the reaction Ru(hfac)2(CO)* → Ru(hfac)2* + CO* on Ru(0001) (hfac: hexafluoroacetylacetonate) was studied in optB88-vdW//rev-vdW-DF2 (remark: the same calculation in rev-vdW-DF2 missed its lab check; a much lower path may exist), where its activation barrier from the adsorbed reactant equals 1.44 eV.